Pr3CBr5 in P-1; self-consistent phonons (a learned potential corrected by r²SCAN+rVV10, on DFT's structure as the potential relaxed it when warm); volume at 300 K by SCPH in a potential corrected to r2SCAN 31.28 Å³ per atom; anharmonicity σ at 300 K by SCPH in a potential corrected to r2SCAN+rVV10 0.22; anharmonicity σ, without zero-point motion, at 300 K by SCPH in a potential corrected to r2SCAN 0.20
Cu3ScSe3 in R-3; self-consistent phonons (a learned potential corrected by r²SCAN, on DFT's structure as the potential relaxed it when warm); volume at 300 K by SCPH in a potential corrected to r2SCAN 18.80 Å³ per atom; anharmonicity σ at 300 K by SCPH in a potential corrected to r2SCAN 0.37; anharmonicity σ, without zero-point motion, at 300 K by SCPH in a potential corrected to r2SCAN 0.37